Calculated properties

diamond cubic Si [Fd-3m], Pd on Si's site next to interstitial H, charge 0, spin 1/2, about C1 symmetry, nucleus: Si with 1 H at 1.70 Å, 3 Si at 2.32 to 2.37 Å and 1 Pd at 2.44 Å, 4.04 Å from the atom with the most spin by hybrid DFT (HSE06) (remark: the isotropic part lacks core polarization) → A_iso(²⁹Si) -18.3 MHz, axial component b of the ²⁹Si hyperfine tensor (A∥ = a + 2b) -11.1 MHz